Calculated properties

| crystal | symmetry | case | method | remark | result |
|---|---|---|---|---|---|
| amorphous In-Ga oxide (In:Ga = 1:5) | - | O atom (bonded to 3 Ga; to 2 Ga without the defect; 3.54 Å from the defect) at an O vacancy holding one H (charge +1; as H on metal; the missing O was bonded to 3 Ga; nearest metals Ga at 1.9 Å, Ga at 2.1 Å, Ga at 2.4 Å, Ga at 3.4 Å and Ga at 3.6 Å) | LAK on r²SCAN geometries | such values missed their lab check; a learned potential made the glass; includes a lasting rearrangement of the glass; the sign means little, as η is near 1 | ¹⁷O C_Q -5.63 MHz |
| β-ZrF₄ (100) surface | - | reaction Zr(CH3COO)* + 3 F* → Zr vacancy + ZrF3(CH3COO)(g) at a top Zr atom (originally bonded to 6 F), surface area of 1.54 nm² per cell | rev-vdW-DF2//r²SCAN+rVV10 | not checked against measurements | ΔE_des of the etch product 3.25 eV |
| alpha-Al2O3 | R-3c | Hf on Al's site next to Si on Al's site, in its lowest form at each charge | r2SCAN | the pair may not be bound; its two charges lie on unlike sites or axes; not checked against measurements | (2+/0) CTL above the VBM 4.66 eV; ∂(ε(+2/0) − E_VBM)/∂P 24 meV/GPa; rate of change with pressure of EC − ET for the (+2/0) level 25 meV/GPa |
| V_O near the a-Al₂O₃/a-InGa₃Zn₂O₈ interface | - | 2.3 Å into the amorphous InGa3Zn2O8 from interface 2, total charge 0, reaction: the O vacancy + H2 → 2 H on its cations | RPBE | one path at one site in one model; only one step of a longer route, starting from an intermediate; not checked against measurements | relative energy of the initial state (zero: separated neutral site and H₂ gas molecule) 1.30 eV; transition-state energy relative to the isolated neutral site and gas-phase H₂ 1.86 eV |
| AlN(0001) surface with three F atoms per four surface Al atoms | - | surface Al atom (bonded to 3 N, and to C of the adsorbate; 1.8 Å below the adsorbate-free surface's top heavy atom) beside reacted InMe3 (split into C2H6In (on Al and F) and CH3 (on Al)), surface coverage 1.00 nm⁻² | r²SCAN on r²SCAN+rVV10 geometries | the slab has an unscreened polarization field; other products may be lower | Bader atomic charge q(Al) in the electronic ground state 2.39 e; Bader charge on core-ionised Al, counting the hole's positive charge 2.56 e |
| NiSi2 | Fm-3m | interstitial H, most stable site, H next to 8 Si and 6 Ni | r2SCAN | - | H vibrational energy ħω (lowest of three modes, frozen host lattice) 93 meV; H LVM energy (middle of 3 modes, fixed host) 93 meV; highest vibrational mode energy ħω of H (host atoms fixed) 93 meV |
| bulk InN (P63mc) in which tin occupies 6.25% of the indium positions (impurity density 2.0×10²¹ cm⁻³) | - | without spin-orbit coupling, periodic arrangement of neutral dopant atoms, undoped bulk r2SCAN cell dimensions | TASK on r²SCAN geometries | not checked against measurements | rigid-band Fermi level above the CBM of the pristine host at the same electron density 2.061 eV; D(EF) for rigid bands of the pure host at matched electron density 2.7e+21 per eV per cm³ |
| bare Si(111)-(2×2) surface with adatoms | - | reaction GeH3C4H9(g) → GeH2C4H9* + H* (dissociative adsorption; GeH2C4H9 goes to the Si adatom and H to the Si rest atom) at an adatom and the nearest rest atom (bare Si and bare Si), A = 1.54 nm² per surface cell | RPBE//r²SCAN+rVV10 | r2SCAN+rVV10 missed its lab check on barriers; a barrierless path may exist; a lower path may exist | forward reaction barrier from the adsorbed state 0.79 eV; apparent barrier referenced to separated reactants 1.05 eV; barrier for the reverse reaction 2.41 eV; overall activation energy, largest rise from any state to a later one 1.05 eV |
| alpha-As₂Te₃ | C2/m | barium on the arsenic site (BaAs), 4i site, CN = 3 (Te), mean d = 2.67 Å | DD-RSH-CAM | a lower state may be missing; a charge may not be stable; not converged with the cell's size; spin-orbit coupling matters here, and is left out; this method missed its lab check | (1+/1−) CTL above the VBM 0.01 eV; (1+/1−) CTL below the CBM 0.60 eV |
| amorphous In-Ga-Zn oxide (In:Ga:Zn = 4:1:1) | - | In atom (bonded to 5 O; to 4 O without the defect; 2.48 Å from the defect) at an O vacancy holding two H (charge +2; as one H on metal and a hydroxyl; the missing O was bonded to 4 In; nearest metals In at 2.1 Å, In at 2.3 Å, In at 2.5 Å, In at 2.6 Å and Ga at 3.3 Å) | r2SCAN | such values missed their lab check, which had only other elements; a learned potential made the glass | indium-115 quadrupolar coupling C_Q 295 MHz; quadrupolar asymmetry 0.50 |
| monoclinic ZrO₂ | - | germanium on the zirconium site paired with niobium on the zirconium site (GeZr–NbZr), charge -2, spin 1/2, about C1 symmetry, nucleus: Zr with 7 O at 2.05 to 2.28 Å, 3.42 Å from the atom with the most spin | HSE06 | hardly checked against measurements for such a metal; the isotropic part is numerically unsure by about 3 MHz; the isotropic part lacks core polarization | a_iso(⁹¹Zr) -11.1 MHz |
| single Al adatom on 3% biaxially tensile-strained Mo(110) | - | - | PBEsol | the same calculation in r2SCAN+rVV10 missed its lab check on metal adatoms | ΔE_ads from the free atom (negative = exothermic) -4.306 eV |
| 4H-SiC | - | arsenic on the silicon site paired with phosphorus on the silicon site (AsSi–PSi), 4H polytype, charge 0, on the Si site with 4 C at 1.88 to 1.89 Å and the Si site with 4 C at 1.89 to 1.90 Å, atom: C with 1 P at 1.67 Å and 2 Si at 1.83 Å, 1.7 Å from the defect | r2SCAN | - | ground-state q_Bader(C) -2.38 e; Bader charge difference Δq of C (defective minus pristine crystal) 0.35 e |
| gaseous NiCl2(py) | - | name: dichloro(pyridine)nickel | binary-encounter-Bethe (BEB) theory on G0W0 levels//ωB97X-D3(BJ) | not checked against measurements | total electron impact ionisation cross-section at 12 eV 0.793 Å²; total electron impact ionisation cross-section at 15 eV 3.27 Å²; total electron impact ionisation cross-section at 20 eV 7.76 Å²; total electron impact ionisation cross-section at 30 eV 14.5 Å²; total electron impact ionisation cross-section at 50 eV 20.6 Å²; total electron impact ionisation cross-section at 70 eV 22.1 Å² |
| an interstitial O2 molecule in amorphous In-Ga-Zn oxide (In:Ga:Zn = 1:1:2) | - | at a site beside a void where it rests at charge 0 as a triplet O2 molecule, with O bonded to no metal, and O bonded to no metal, Fermi level at the conduction band minimum, against O2 gas | r2SCAN | a learned potential made the glass; not checked against measurements, and a related check on crystals missed; without dispersion; one site in one model | E_form, charge state 0 0.71 eV |
| β-Si3N4(0001) with 6.0 NH2 and 6.0 NH per nm² | - | C atom (in C5H4F3O2, which has no bond to the surface; bonded to O and 2 C; one of 2 alike) of reacted trifluoroacetylacetone (enol) (split into C5H4F3O2 (with no bond to the surface) and H (on N)), coverage 0.67 per nm² | PBEsol ΔSCF on r²SCAN+rVV10 geometries | not checked against measurements; other products may be lower | core-level C 1s binding-energy shift (relative to C bonded to O and 2 C in gaseous Htfac, C-O 1.24 Å, C-C 1.41 to 1.54 Å) -2.81 eV |